Simulation summary

compound; symmetry; method; remark; result
Pb6SSe2Te3; C2/m; LDA; doubtful; harmonic mean of the directional hole effective masses 0.124 mₑ
PbMgSe2; P3m1; RPBE; -; formation enthalpy -0.8 eV/atom